According to GGA-PBE, ErFe2C2 (Fddd) has a volume per atom of 11.1 Å³ per atom.
At the GGA-PBEsol level, Al2BiO5 (C2/c) shows a volume per atom of 11.1 Å³ per atom.